First-principles data

rhombohedral HgSbAs (R3m, no. 160) was studied in r²SCAN, where its contrast of the reflectance between polarisations at 633 nm equals 3 points.
Sr4Nb3O10 (I4/mmm) was studied in r2SCAN+rVV10, where its contrast of the reflectance between polarisations at 633 nm equals 28 points.
tetragonal Y4As3S (I4/mmm, no. 139) was studied in r²SCAN, where its contrast of the reflectance between polarisations at 633 nm equals 0 points, its mean ε2 of the transitions between bands from 800 to 2500 nm equals 1.41, its mean absorption of a small sphere in water from 700 to 1350 nm equals 13.8 μm² per μm³ and its mean absorption of a small sphere in water from 400 to 700 nm equals 10.0 μm² per μm³.
tetragonal Sc2TiN3 (I4/mmm, no. 139) was studied in r2SCAN+rVV10, where its contrast of the reflectance between polarisations at 633 nm equals 1 points.